First-principles data

compound	symmetry	system	functional	theoretical widest DOS gap near the Fermi level E_F [eV]	theoretical occupied-unoccupied gap [eV]
SnWMoS6	-	neutral sulfur vacancy (next to 1 Sn and 2 W) in a sheet, supercell size: 27 atoms	HSE06	0.966	0.966
ScBr2I	C2/m	Y substituting for Sc, 1 in 8	HISS	4.147	4.147